Computed values

GaRuAl [Pmmm, orthorhombic] was studied in PBEsol+DMFT, where its max. long-lived d moment (PM state) equals 0.050 μ_B, its highest instantaneous on-site magnetic moment of the d electrons equals 1.398 μ_B and its QP mass enhancement equals 1.085.

CoRhTa [P6_3/mmc, hexagonal] (ε_biax = +3% in the (0001) plane, all other strains zero) was studied in HSE06 (remark: without LO-TO splitting), where its highest phonon wavenumber at q = 0 (without LO–TO splitting) equals 244 cm⁻¹.

Pt4Ti3 [I4/mmm, tetragonal] (uniaxial strain ∥ [100]: -0.8%) was studied in PET-MAD-S 1.6 (machine-learned potential), where its strain energy Es equals 0.114 meV per atom and its uniaxial stress σ (positive in tension) equals -0.267 GPa.

Within MS-B86bl, InAu2Y3 [P4/mmm, tetragonal] ((100) in-plane biaxial strain of +1%) is found to have a calculated E_gap of 0.00 eV.